CsZn4As3 (P4/mmm) by DFT (r2SCAN) → electron effective mass 0.22 electron masses
KPbLaBr6 (P-31c) by r2SCAN+rVV10 → shear modulus 4.7 GPa, Young's modulus 12.9 GPa, Poisson ratio 0.36, density 4.16 g/cm³, hydrostatic bulk modulus 14.5 GPa, universal anisotropy index 1.2
HfFeCoSi2 (#119) by DFT (r2SCAN) → elastic constant (C11) 343 GPa, elastic constant (C12) 143 GPa, elastic constant (C13) 131 GPa, elastic constant (C33) 357 GPa, elastic constant (C44) 120 GPa, elastic constant (C66) 142 GPa
Rb2EuMgBi2 (#115) by r2SCAN+rVV10 → volume 39.8 Å³ per atom
Ca2Cu3InGe4 (P-4m2) by DFT (r2SCAN) → bulk modulus 79 GPa
Ca6Cu2Sn7 (#12), 119Sn Mössbauer effect by DFT (r2SCAN) → mean isomer shift against CaSnO3 or SnO2 2.01 mm/s
Rb2KNpF8 (I-4m2) by r2SCAN+U → magnetisation 0.11 T
Mg6HgCd2 (P-62m) by DFT (r2SCAN) → interband ε2 (0.5 eV) 126, interband ε2 (0.75 eV) 66, interband ε2 (1 eV) 64, interband ε2 (1.25 eV) 67, interband ε2 (1.5 eV) 54, interband ε2 (2 eV) 20
SrNi3Zn9 (#12) by DFT (r2SCAN) → bulk modulus 97 GPa
SrCu2Au10 (Fmmm) by DFT (r2SCAN) → interband ε2 (3 eV) 8.3, interband ε2 (5 eV) 4.8
Ni2ZnGe (#123) by DFT (r2SCAN) → resistivity times mean free path along worst axis 8.18 ×10⁻¹⁶ Ω m²
HfMn10Si2 (#63) by DFT (r2SCAN) → states at the Fermi level per eV per atom of its element (Hf 5d) 0.64, states at the Fermi level per eV per atom of its element (Mn 3d) 0.57, states at the Fermi level per eV per atom of its element (Si 3p) 0.18
Ba3Mg4Au4 (#217) by DFT (r2SCAN) → mean Bader charge (Ba) 1.22 e, mean Bader charge (Mg) 1.41 e, mean Bader charge (Au) -2.32 e
Ca2LaAg9 (#166) by DFT (r2SCAN) → states at the Fermi level per eV per atom of its element (Ca 3d) 0.56, states at the Fermi level per eV per atom of its element (La 5d) 1.66, states at the Fermi level per eV per atom of its element (La 4f) 0.16, states at the Fermi level per eV per atom of its element (Ag 4d) 0.053
Li5RuO5 (#12) by DFT (r2SCAN) → hole mass (at 6° from c) 4.1 m_e, hole mass (at 6° from the normal to the bc plane) 4.8 m_e, hole mass (along b) 8.9 m_e
SrRh2GeP (#107) by DFT (r2SCAN) → field gradient Vzz (Ge) -0.26 ×10²¹ V/m², field gradient's asymmetry (Ge) 0.00, quadrupole coupling size (Ge) 1.23 MHz, highest NQR line (Ge) 0.206 MHz, field gradient Vzz (P) -0.78 ×10²¹ V/m², field gradient's asymmetry (P) 0.00